DFT results

monoclinic Si₂SSe₃ (Cm), As on the Se site (As(Se)) (site 3 of 3), 1 out of 18 by r2SCAN+rVV10 → theoretical energy of the lowest unoccupied state relative to the highest occupied state 1.035 eV
HfO2 (Pca21), W substituting for Hf, 1 in 8 by DD-r2SCANH → theoretical energy of the lowest unoccupied state relative to the highest occupied state 3.654 eV, cell spin magnetic moment 2 μ_B, max. atomic spin moment ms 1.150 μ_B
rocksalt yttrium mononitride (Fm3̄m), Pb on the Y site (Pb(Y)), 1 out of 16 by revTPSS (remark: doubtful: the moment doesn't fit the electron count, so bands are partly filled on this k-mesh) → theoretical energy of the lowest unoccupied state relative to the highest occupied state 0.000 eV
ilmenite-type zinc metatitanate (R3̄), Au on the Zn site (Au(Zn)), 1 out of 8 by HISS → theoretical energy of the lowest unoccupied state relative to the highest occupied state 2.837 eV, cell spin magnetic moment 1 μ_B, max. atomic spin moment ms 0.605 μ_B